When (CNCl)(CCl4) [#156] is calculated with r2SCAN+D4, the calculated density is 1.65 g/cm^3 and the energy relative to competing phases is 199 meV/atom.
When Ga2SnBi2 [#166] is calculated with DFT-r2SCAN, the calculated density is 6.83 g/cm^3, the energy relative to competing phases is 19 meV/atom, the cohesive energy is 2.70 eV atom⁻¹ and the density of states at the Fermi energy is 0.12 per eV per atom.
We ran r2SCAN+U+rVV10 on V2O3F [#9] and found that its calculated density is 4.55 g/cm^3, its energy relative to competing phases is 3 meV/atom and its density of states at the Fermi energy is 0.05 per eV per atom. In experiments on V2O3F (rutile, P42/mnm), the density is 4.57 g/cm³ (X-ray density, X-ray cell).
We ran r2SCAN+rVV10 on MgGaBiTe [Pmm2] and found that its calculated density is 5.51 g/cm^3 and its cohesive energy is 2.93 eV atom⁻¹.
When Bi6Cd3Te2Cl8 [#2] (no spin) is calculated with r2SCAN+rVV10, the calculated density is 6.20 g/cm^3 and the cohesive energy is 2.69 eV atom⁻¹.
When Y6UO12 [R-3] is calculated with DFT-r2SCAN, the calculated density is 5.98 g/cm^3, the energy relative to competing phases is -24 meV/atom and the cohesive energy is 7.22 eV atom⁻¹.
We ran DFT-PBE on LiMnNiGe [F-43m] and found that its calculated density is 6.42 g/cm^3, its energy relative to competing phases is 32 meV/atom, its cohesive energy is 3.74 eV atom⁻¹ and its density of states at the Fermi energy is 0.18 per eV per atom.
When Na2Ir(OH)6 [#2] is calculated with r2SCAN+rVV10, the calculated density is 4.24 g/cm^3, the energy relative to competing phases is 21 meV/atom and the cohesive energy is 3.95 eV atom⁻¹.